Calculated properties

MACE-MPA-0 (machine-learned potential) run on Ru2CoPt4Ge2Si2 in P3m1 (remark: doubtful: the cell and its end members may not have kept one structure) finished: energy of mixing from Ru2Co5Ge2Si2 and Ru2Pt5Ge2Si2 in the P3m1 structure = 40.40 meV/atom